Q: What does rev-vdW-DF2//r2SCAN+rVV10 give for the reaction [C5H14NSi]* + Ru(EtCp)2 → EtCp* + [C5H14NSi]Ru(EtCp)* (Ru(EtCp)2 = bis(ethylcyclopentadienyl)ruthenium) at a full inhibitor layer of (dimethylamino)trimethylsilane (bound by SiMe3(NMe2) → SiC5H14N* + ½ H2; 2.0 per nm²) on bare Co(0001) slab (1.47 nm² cell) (remark: not checked against measurements; a structure isn't fully relaxed; from a constrained structure, not a true saddle)?
A: The TS energy relative to separated reactants is 2.17 eV and the activation energy Ea referenced to the adsorbed state is 2.96 eV.

Q: What does binary-encounter-Bethe (BEB) theory on Hartree-Fock orbitals with an ωB97M-V threshold give for gaseous CF2=C=CF2 (name: tetrafluoroallene) (remark: not checked against measurements)?
A: The electron ionization (EI) cross-section peak energy is 109 eV.

Task: estimate the HSE06 on r2SCAN geometries result for an In atom (neighbours O at 2.08, 2.10, 2.15, 2.16 and 2.18 Å; nearest metal In at 3.04 Å; 2.23 Å from the defect) at an O vacancy (charge +1; the missing O was bonded to 2 In, 1 Ga and 1 Zn; nearest metals Zn at 2.1 Å, In at 2.2 Å, In at 2.3 Å, Ga at 2.5 Å and In at 3.3 Å) in amorphous In-Ga-Zn-O (In:Ga:Zn = 1:2:1) (remark: not checked against measurements; a learned potential made the glass; this method's Ga and In couplings were 30 to 70% too small in two measured radicals; the isotropic part lacks core polarization; this form is never the stable one in HSE06).
Answer: isotropic ¹¹⁵In HFCC 266 MHz, ¹¹⁵In A-tensor principal value (smallest by absolute value) 254 MHz, ¹¹⁵In hyperfine interaction along the principal axis of second-strongest coupling 256 MHz and strongest principal hyperfine coupling to the indium-115 nucleus 289 MHz

Q: What does r2SCAN+rVV10 give for the reaction O-H* + MoO2Cl2 → O-MoO2Cl* + HCl at a full inhibitor layer of aniline (bound by aniline + OH* → C6H6N* + H2O; 3.9 per nm²), less one molecule per cell, on amorphous Ta2O5 with 4.7 OH per nm² (1.27 nm² cell) (remark: one patch of a glass that a learned potential made; the slab has a lower form)?
A: The Bader net atomic charge of the reacting O at the saddle point is -1.20 e, the Bader net atomic charge of the reacting H at the saddle point is 0.48 e, the Bader net atomic charge of the reacting Mo at the saddle point is 2.55 e and the Bader net atomic charge of the reacting Cl at the saddle point is -0.50 e.

Q: What does HISS give for the point defect Au_Si in α-quartz silica [P3221] (net spin 1 μB at charge -2 and 0 μB at charge -3, in a metastable form at charge -2) (remark: an unsure charge correction; such values missed their lab check)?
A: The vertical photoionization energy for electron emission from charge state -3 is 2.97 eV and the classical (Franck-Condon) emission energy for radiative hole capture at charge -3 is 6.00 eV.

Q: What does r2SCAN give for an H atom (of a hydroxyl; nearest O at 0.974 and 1.87 Å; its O has Zn at 2.01 Å (which has 4 O), In at 2.19 Å (6 O), Zn at 2.28 Å (5 O)) at an O vacancy holding two H (charge +2; as one H on metal and a hydroxyl; the missing O was bonded to 2 Ga and 1 Zn; nearest metals Ga at 1.8 Å, Zn at 1.9 Å, Ga at 2.0 Å, Ga at 3.2 Å and Ga at 3.4 Å) in amorphous In-Ga-Zn-O (In:Ga:Zn = 1:1:4) (remark: such values missed their lab check, which had only other elements; a learned potential made the glass)?
A: The ²H quadrupole coupling C_Q (eQV_zz/h) is 0.261 MHz and the electric-field-gradient (EFG) asymmetry η is 0.04.

Q: What does optB88-vdW//rev-vdW-DF2 give for Ti(NH2)F3* dissociation to Ti(NH)F3* + H* on the TiN(100) surface exposing both N and Ti (remark: this method puts whole depositions too far uphill)?
A: The reaction energy with each species adsorbed separately is 0.82 eV.

Q: What does scalar-relativistic r2SCAN give for an isolated neutral Mg–Y atom pair (lowest electronic state found, spin-unrestricted)?
A: The S² expectation value at an internuclear distance of 1.1 Å is 3.89, the S² expectation value at an internuclear distance of 1.2 Å is 3.85, the S² expectation value at an internuclear distance of 1.3 Å is 3.87, the S² expectation value at an internuclear distance of 1.4 Å is 3.89, the S² expectation value at an internuclear distance of 1.5 Å is 3.91 and the S² expectation value at an internuclear distance of 1.6 Å is 3.93.

Task: estimate the scalar-relativistic Hartree-Fock result for an isolated neutral Rh–Ta atom pair (lowest electronic state found, relative to the separate atoms) (remark: not checked against measurements; lacks spin-orbit coupling, which matters here).
Answer: energy relative to the separated atoms at R = 1.1 Å 135.0 eV, energy relative to the separated atoms at R = 1.2 Å 82.25 eV, energy relative to the separated atoms at R = 1.3 Å 49.91 eV, energy relative to the separated atoms at R = 1.4 Å 29.89 eV, energy relative to the separated atoms at R = 1.5 Å 17.59 eV and energy relative to the separated atoms at R = 1.6 Å 10.23 eV

Q: What does DD-RSH-CAM give for the point defect As_B in Al7BN8 [Cm] (an ordered alloy)?
A: The transition level (+2/0) above Ev is 3.25 eV, the transition level (+2/0) below Ec is 2.66 eV, the transition level (0/−2) above Ev is 4.43 eV and the transition level (0/−2) below Ec is 1.48 eV.

Q: What does ωB97M-V//ωB97X-D3(BJ) give for the bimolecular gas-phase exchange ScCl3 + AlH(CH3)2 → ScHCl2 + Al(CH3)2Cl (remark: not checked against measurements)?
A: The molar reaction enthalpy ΔrH at T = 298 K is 41.9 kJ mol⁻¹, the ΔG of reaction at 100 °C and 1 bar is 37.4 kJ mol⁻¹, the ΔG of reaction at 200 °C and 1 bar is 35.7 kJ mol⁻¹, the ΔG of reaction at 300 °C and 1 bar is 33.9 kJ mol⁻¹ and the ΔG of reaction at 400 °C and 1 bar is 32.1 kJ mol⁻¹.

Task: estimate the r2SCAN+rVV10 result for the reaction SiCl3* → SiCl2* + Cl* (decomposition of an adsorbed fragment; the group's Cl moves to a surface Si atom that is two bonds from its site, and its Si atom bonds to a surface Si atom that is two bonds from its site) at the two atoms of one dimer (Si-SiCl3 and Si-Cl) on otherwise clean Si(001)-2×1 (2.36 nm² cell) (remark: a state with two lone dangling bonds may have a lower, spin-polarized form).
Answer: Cl-Si bond length of the newly formed bond in the product 2.07 Å and r(Si-Si), bond formed, in the product geometry 2.42 Å

Task: estimate the RPBE//rev-vdW-DF2 result for V6C5 (vanadium carbide) [P3112] (remark: not checked against measurements).
Answer: formation energy -0.55 eV/atom

Q: What does HSE06 ΔSCF on r2SCAN+rVV10 geometries give for a C atom (in C2H6Ga; bonded to 3 H and Ga; one of 2 alike) of the adsorbed product of the step O-H* + GaMe3 → O-GaMe2* + CH4 on (010)-oriented β-Ga2O3 with a hydroxylated surface (terminal OH: 5.8 × 10¹⁴ cm⁻², bridging OH: 5.8 × 10¹⁴ cm⁻²) (coverage 0.73 per nm²) (remark: not checked against measurements; the product may have lower forms)?
A: The C 1s core-level shift (CLS) referenced to C with 3 H and one Ga as bonded neighbors in the free TMGa molecule is -1.06 eV.

Q: What does ωB97M-V//ωB97X-D3(BJ) give for the gas-phase dissociative ionization e⁻ + Ga(OEt)2 → Ga(OEt) + OEt⁺ (rearranged) + 2 e⁻ (remark: not checked against measurements)?
A: The thermochemical threshold at 0 K is 7.66 eV.

Q: What does RPBE//rev-vdW-DF2 give for the reaction Al(CH3)* → Al* + CH3* on Al/Ni-terminated NiAl(110) (remark: this method puts whole depositions too far uphill)?
A: The reaction energy with each species adsorbed separately is 1.63 eV.